Compound  Space group  Case  Theory  Remark  Isotropic ³¹P hyperfine coupling a [MHz]  Axial ³¹P hyperfine coupling b (A∥ = a + 2b) [MHz]
alpha-quartz silica  P3_221, trigonal  P-Hf pair (P_{Si}–Hf_{Si}), charge 0, spin 1/2, about C1 symmetry, nucleus: P with 4 O at 1.58 to 1.73 Å, part of the defect and with the most spin  r2SCAN on HSE06 geometries  this charge is never the stable one; the isotropic part lacks core polarization  3429  145